[r²SCAN] Cu substituting for Ru at the Σ9 (221)[1-10] symmetric tilt grain boundary in CsCl-type RuAl, most stable site, one solute atom per 0.80 nm²: shortest Cu–Al interatomic distance involving the solute = 2.62 angstrom, shortest Cu–Ru interatomic distance involving the solute = 2.75 angstrom, net atomic charge of the Cu solute (Bader) = -0.50 e, V_Voronoi of the Cu solute = 14.2 Å3
[r²SCAN] Cu on the Ni sublattice at the Σ7 (321)[-111] symmetric tilt GB of CsCl-ordered NiAl, most stable site, solute coverage of 1 atom per 0.92 nm²: shortest Cu–Al interatomic distance involving the solute = 2.42 angstrom, shortest Cu–Ni interatomic distance involving the solute = 2.59 angstrom, net atomic charge of the Cu solute (Bader) = -1.01 e, V_Voronoi of the Cu solute = 13.7 Å3